Task: estimate the r2SCAN+rVV10 result for Fm-3m LiBr(110) on Fd-3m La2Zr2O7(110).
Answer: work of separation 0.630 J/m², shortest interatomic distance across the interface 1.82 Å and interface dipole 0.607 eV

Q: What does DFT (r2SCAN) give for Nb3In [#123] (partner: Zn(0001))?
A: The r2SCAN work of adhesion to Zn(0001) is 2.45 J/m² and the r2SCAN wetting ratio with Zn(0001) is 3.15.

Q: What does r2SCAN+rVV10 with HSE06 band edges give for cubic SrF2(111) deposited on trigonal Ge2Sb2Te5(0001)?
A: The valence band offset of SrF2 with respect to Ge2Sb2Te5 is -4.42 eV and the conduction band offset of SrF2 with respect to Ge2Sb2Te5 is 4.32 eV.

Task: estimate the DFT (r2SCAN) result for Ta2Cr3Ge [#166].
Answer: net magnetic moment μ 0.0 Bohr magnetons per atom